DFT results

DFT (PBE) run on WMoGe2Si2 [Cmmm], (010) surface, 8.1 Å film finished: electron work function = 4.39 eV
DFT-LDA run on C54 TiSi2 [Fddd], (001) surface, 4.3 Å film finished: electron work function = 4.00 eV [experiment: TiSi2 (Fddd): work function = 3.95 eV]
r2SCAN+rVV10 run on orthorhombic nickel monosilicide(110) surface [Pnma], 8.4 Å film finished: electron work function = 4.73 eV [experiment: NiSi (Pnma): work function = 4.84 eV (approximate value)]
DFT (PBEsol) run on Mo1 N2 Nb1(11-20) surface [P-6m2], 5.8 Å film finished: electron work function = 4.27 eV